r2SCAN+rVV10 gives the reaction GeCl2(g) + Cl* → GeCl3* (insertion in a surface bond) at a surface Si atom on chlorine-covered Si(001) with a (2×1) reconstruction (A_cell = 2.36 nm²) (remark: not checked against measurements) an energy of adsorption of the unreacted species (exothermic taken as negative) of -0.35 eV and a relative energy of the product (non-interacting reactants taken as zero) of -0.38 eV. r2SCAN on HSE06 geometries predicts that a Fe-for-Si substitution in sinoite (Si2N2O) (charge +1, spin 3/2, about C1 symmetry, nucleus: N with 2 Si at 1.76 to 1.77 Å and 1 Fe at 1.79 Å, 1.79 Å from the atom with the most spin) (remark: the ground state is unsure; in a test radical the isotropic part was over 25% off the all-electron value) has an isotropic part of the nitrogen-14 hyperfine tensor of 1.38 MHz and a ¹⁴N anisotropic hyperfine constant b (A∥ = a + 2b) of -2.61 MHz.